First-principles data

At the HSE06 on r²SCAN geometries level, an O atom (bonded to 1 In, 1 Ga and 2 Zn; 2.87 Å from the defect) at an O vacancy (charge 0; the missing O was bonded to 1 In, 2 Ga and 1 Zn; nearest metals Ga at 1.6 Å, In at 2.1 Å, Ga at 2.2 Å, Zn at 2.5 Å and Ga at 2.9 Å) in underdense amorphous InGaZnO4 of density 4.75 g/cm³ (remark: such values missed their lab check; a learned potential made the glass) shows an electric quadrupole coupling constant C_Q of the O-17 nucleus of 2.65 MHz.